Simulation summary

- amorphous InGaZnO4 of low density (5.24 g/cm³), In atom (bonded to 5 O; 2.66 Å from the defect) at interstitial H (charge +1; as a hydroxyl; nearest metals Zn at 2.4 Å, In at 2.5 Å, In at 2.7 Å, In at 2.7 Å and Zn at 3.6 Å): LAK on r2SCAN geometries (remark: such values missed their lab check, which had only other elements; a learned potential made the glass) ¹¹⁵In quadrupolar coupling constant C_Q -142 MHz